First-principles data

With ωB97M-V with measured sublimation enthalpies, we obtain for the reaction Ni(iPr-dad)2(g) → Ni(s) + 2 CH3CHCH2(g) + 2 CH3CN(g) + 2 C2H4(g) + 2 HCN(g) + 2 H2(g) (iPr-dad: 1,4-diisopropyl-1,4-diazabutadiene) (remark: this method missed its lab check) a reaction enthalpy at 298 K of 5.72 eV.
Calculations on the reaction Pt(CH3)2(cod)(g) + 10 O2(g) → Pt(s) + 10 CO2(g) + 9 H2(g) (cod: 1,5-cyclooctadiene) with ωB97M(2) with measured sublimation enthalpies (remark: the same calculation in ωB97M-V missed its lab check) yield a reaction enthalpy at 298 K of -41.17 eV.